Relaxed structures from a DFT study of In on Ge's site in GeSi3 (P-4m2)

They can include metastable forms and reference structures, such as a clean host or a free molecule. Learned potentials proposed many of the starting structures, and made any amorphous part.

A periodic cell (Ge11InSi36, charge +1, net moment 2 μB), relaxed in DD-RSH-CAM:
48
Lattice="-3.8855 -7.7711 -5.4926 3.8855 -7.7711 5.4926 -7.7711 3.8855 5.4926" pbc="T T T"
Si -1.911 -9.733 -2.697
Si -5.845 -5.825 -2.724
Si -1.946 -11.687 -1.388
Si -5.818 -7.779 -1.4
Si -1.933 -7.767 -1.397
Si -5.817 -3.877 -1.396
Si -1.935 -3.853 -1.379
Ge -0.006 -11.67 -0.008
Ge -3.877 -7.758 -0.004
Ge -7.761 -3.883 0.028
Ge -3.879 -3.887 0.011
Si -3.88 -9.707 1.387
Si -0.019 -9.719 1.388
Si -7.77 -5.844 1.411
Si -3.891 -5.829 1.41
Si -0.023 -5.82 1.385
Si -7.769 -1.925 1.41
Si -3.877 -1.939 1.396
Si 0.032 -13.486 1.539
Si 0.032 -2.06 1.533
Si -5.836 -9.686 2.708
Si -1.953 -9.718 2.739
Si -5.833 -5.826 2.746
Si -1.951 -5.824 2.74
Si -5.82 -1.94 2.734
Si -1.955 -1.956 2.765
Si -9.674 -1.913 2.798
Si -5.667 -11.658 3.956
Si 1.845 -7.77 3.953
Si -5.837 -7.769 4.084
Si -1.965 -7.771 4.074
Si -5.83 -3.882 4.075
Si -1.962 -3.9 4.098
Si -5.815 -0.005 4.08
Ge -3.893 -7.774 5.477
Ge -0.01 -7.785 5.456
In 3.865 -7.774 5.481
Ge -7.766 -3.881 5.481
Ge -3.903 -3.892 5.492
Ge -0.017 -3.883 5.489
Ge -7.755 0.012 5.478
Ge -3.879 -0.001 5.487
Si -3.899 -5.835 6.884
Si 0.019 -5.838 6.869
Si -3.901 -1.948 6.883
Si -5.854 -5.857 8.191
Si -1.937 -5.858 8.194
Si -5.863 -1.917 8.188
